Formula & Space group & Method & Result \\
\hline
CsNb₄Cl₁₁ & Pmma, #51 & r2SCAN meta-GGA & elastic constant (C11) 78.0 GPa; elastic constant (C12) 21.3 GPa; elastic constant (C13) 11.5 GPa; elastic constant (C22) 76.9 GPa; elastic constant (C23) 7.1 GPa; elastic constant (C33) 18.1 GPa \\
BaZn₂AlSi & Imm2, #44 & r2SCAN meta-GGA & elastic constant (C11) 113 GPa; elastic constant (C12) 33.4 GPa; elastic constant (C13) 42.7 GPa; elastic constant (C22) 95.9 GPa; elastic constant (C23) 37.9 GPa; elastic constant (C33) 98.4 GPa \\
La₂Cu₄Ga₃Si & P4̄m2, #115 & r2SCAN meta-GGA & elastic constant (C11) 169 GPa; elastic constant (C12) 41.1 GPa; elastic constant (C13) 78.7 GPa; elastic constant (C33) 134 GPa; elastic constant (C44) 50.5 GPa; elastic constant (C66) 35.7 GPa \\
MnAl & Pnma, #62 & r2SCAN meta-GGA & elastic constant (C11) 230 GPa; elastic constant (C12) 57.9 GPa; elastic constant (C13) 16.0 GPa; elastic constant (C22) 241 GPa; elastic constant (C23) 29.3 GPa; elastic constant (C33) 238 GPa \\
Sr₃LaBi₄Cu₂O₁₂ & P1, #1 & r2SCAN+rVV10 & elastic constant (C24) -0.5 GPa; elastic constant (C25) 1.6 GPa; elastic constant (C26) 1.5 GPa; elastic constant (C34) -1.8 GPa; elastic constant (C35) 2.2 GPa; elastic constant (C36) 2.1 GPa \\
ScGa & Cmmm, #65 & r2SCAN meta-GGA & elastic constant (C44) 56.9 GPa; elastic constant (C55) 65.5 GPa; elastic constant (C66) 69.8 GPa \\
MgZrGaAl & Pmmm, #47 & r2SCAN meta-GGA & elastic constant (C44) 75.0 GPa; elastic constant (C55) 76.5 GPa; elastic constant (C66) 75.6 GPa \\
Y₃ScZn₄ & R3̄m, #166 & r2SCAN meta-GGA & elastic constant (C11) 129 GPa; elastic constant (C12) 42.2 GPa; elastic constant (C13) 34.5 GPa; elastic constant (C33) 134 GPa; elastic constant (C44) 35.4 GPa; elastic constant (C14) -11.9 GPa \\
C4H12BN & P-1 & r2SCAN+rVV10 & elastic constant (C44) 8.7 GPa; elastic constant (C55) 8.1 GPa; elastic constant (C66) 4.0 GPa; elastic constant (C14) 0.3 GPa; elastic constant (C15) -2.7 GPa; elastic constant (C16) -1.4 GPa \\
Ca₄Cu₃Ag & Pmm2, #25 & r2SCAN meta-GGA & elastic constant (C44) 24.2 GPa; elastic constant (C55) 23.3 GPa; elastic constant (C66) 21.6 GPa \\
BaPtIn & P2₁3, #198 & r2SCAN meta-GGA & elastic constant (C11) 60.3 GPa; elastic constant (C12) 40.1 GPa; elastic constant (C44) 9.9 GPa \\
CsK₂Yb(PO₄)₂ & P3̄m1, #164 & r2SCAN meta-GGA & elastic constant (C11) 148 GPa; elastic constant (C12) 41.0 GPa; elastic constant (C13) 43.8 GPa; elastic constant (C33) 61.9 GPa; elastic constant (C44) 34.5 GPa; elastic constant (C14) -11.4 GPa \\